Computed values

Formula	System	Method	Remark	Result
MgAl2O4(100) [Fd-3m]/WN(10-12) [P-6m2] stack	-	r2SCAN+rVV10	this method missed its lab check	out-of-plane high-frequency dielectric constant of the film 2.94
MoSi2(110)/Si(001) junction with W replacing Mo at the interface	0.56×10¹⁴/cm²	r²SCAN	an idealized interface; this method failed its lab check	segregation energy from bulk MoSi2 -0.03 eV; n-type SBH modulation by the interfacial dopant, relative to the undoped contact 0.00 eV
film of Mg(0001) on wurtzite-type AlN(11−20)	-	r2SCAN+rVV10	this method failed its lab check	ideal work of separation (W_sep) 1.17 J m⁻²; work of adhesion (capped at twice the metal surface energy) 1.17 J m⁻²; contact angle (CA) 41 °
La2O3(110) [Ia-3]/Cu3NbSe4(110) [P-43m] heterojunction	-	r2SCAN+rVV10 with HSE06 band edges	-	barrier height for holes going from La2O3 to Cu3NbSe4 -1.18 eV; barrier height for electrons going from Cu3NbSe4 to La2O3 1.58 eV
P4/nmm SnO(001) on Cmce P(010)	-	r2SCAN+rVV10	-	separation work 0.31 J m⁻²; shortest interatomic distance across the interface 3.70 angstrom; interfacial dipole -0.22 eV
crystalline RhTa on a HfO2 substrate, interfacial oxygen 4.5 nm⁻²	-	r²SCAN	a learned potential made the glass	work function of the separated electrode 5.478 eV; unrelaxed work of separation 3.513 J m⁻²
MnPt(110) [P4/mmm]/Cu3Au(110) [Pm-3m] stack	-	r2SCAN+rVV10	-	separation work 3.16 J m⁻²; shortest interatomic distance across the interface 2.41 angstrom; work function difference (MnPt minus Cu3Au) 0.10 eV
Sc3CoC4/InAlP2(001) interface	-	r²SCAN	-	interface energy -0.45 J m⁻²
In0.1875Al0.8125As0.8125P0.1875/AlAs heterojunction, strained to GaAs (110)	-	HSE06 with spin–orbit coupling	-	barrier height for electrons going from In0.1875Al0.8125As0.8125P0.1875 to AlAs -0.018 eV; barrier height for holes going from In0.1875Al0.8125As0.8125P0.1875 to AlAs 0.113 eV; calculated bandgap of In0.1875Al0.8125As0.8125P0.1875 1.874 eV; calculated bandgap of AlAs 1.969 eV
P63/mmc Cr2AlC(0001) on Fm-3m CaF2(111)	-	r2SCAN+rVV10 with HSE06 band edges	this method failed a lab check: a barrier's change between two metals on one substrate	electron barrier height 2.79 eV; hole barrier height 6.70 eV
amorphous InPO4 on GaN	-	r2SCAN with hybrid band edges	a learned potential made the glass; this method failed a lab check: barrier for electrons	conduction band offset (InPO4 relative to GaN) 0.87 eV
ML WSe2 with an Al0.8Sc0.2O1.5 overlayer	-	dielectric-dependent PBE0	a learned potential made the glass; this method failed its lab check	calculated forbidden gap width of the dielectric 6.981 eV